First-principles data

At the DFT-r2SCAN level, Sn_Ga accompanied by added F near the interface of an a-SiO2 layer on a-InGaZnO4 (model #2) (2.5 Å into the amorphous InGaZnO4 from interface 1) (remark: one site in one model; includes a wider rearrangement of the stack; not checked against measurements) shows a binding energy Eb referenced to an isolated F atom, positive for a bound state, with the defect charge unchanged at +1 of -0.51 eV, a dissociation energy for release of a free F atom, EF = E_VBM of a-InGaZnO4 of 2.16 eV, an energy required to remove the F atom to a free atom, with the Fermi level at midgap of amorphous InGaZnO4 of 2.91 eV and a binding energy of F relative to a free F atom (positive if bound), Fermi level at the CBM of amorphous InGaZnO4 of 3.67 eV.

At the HISS level, Al on Ga's site with added F near the interface of amorphous Al2O3 on amorphous InGaZnO4 (2.2 Å into the amorphous InGaZnO4 from interface 1) (remark: one site in one model; an unsure charge correction; not checked against measurements) shows a binding energy of F relative to a free F atom (positive if bound), Fermi level at the CBM of amorphous InGaZnO4 of 4.25 eV.